Computed values

Crystal	Space group	Method	Remark	Formation enthalpy [eV atom⁻¹]
AgCuNiSn	#40	DFT (LDA)	doubtful: it includes the strain energy of another functional's geometry	-0.02
Na3AsS4	Pmn21	DFT-PBEsol	-	-0.71